First-principles data

| Crystal | Symmetry | Method | Total energy with respect to the R3m structure [meV per atom] |
|---|---|---|---|
| tetragonal WO2 | No. 141 | RPA@r2SCAN | 151.6 |
| hexagonal InN | No. 194 | MACE-MPA-0 (machine-learned potential) | 361.4 |
| monoclinic GaSCl | No. 11 | RPA@r2SCAN | 36.33 |
| beta-HgS | No. 216 | PET-OMAD-S (machine-learned potential) | 0.93 |